Computed values

formula	case	method	remark	In–O distance for the scissile bond (attacked to departing atom) [Å]	d(In–O) between the attacked atom and the O from the molecule [Å]	separation between the incoming molecule's O and the transferred H [Å]	interatomic distance between the departing O and the migrating H [Å]
a-In$_2$O$_3$	reaction In-O + CH3OH → In-OCH3 + H-O of one molecule with one In-O bond, product, typical 2.19 Å bond, attacked In [6 O], leaving O [4 In, 97°, 98° and 99° to the bond]	r2SCAN+rVV10	a learned potential made the glass; other bonds change too; the molecule splits at another bond first; the attacked bond doesn't fully break	2.31	2.49	3.67	1.01